Calculated properties

lanthanum zinc oxide (La2ZnO4) in #138; r2SCAN; density: 6.87 g/cm³; energy above competing phases: 55 meV/atom; cohesive energy: 6.00 eV/atom
Ca3Mg4Sn4 intermetallic in #71; r2SCAN+rVV10; density: 3.99 g/cm³; energy above competing phases: 11 meV/atom; cohesive energy: 3.10 eV/atom; states at Fermi level: 0.14 per eV per atom
Lu16Bi15AuO48 in R3; r2SCAN; density: 9.53 g/cm³; energy above competing phases: 72 meV/atom; cohesive energy: 5.51 eV/atom
calcium titanium oxide (CaTi3O) in #63; r2SCAN; density: 3.57 g/cm³; energy above competing phases: 319 meV/atom; cohesive energy: 4.76 eV/atom; states at Fermi level: 0.59 per eV per atom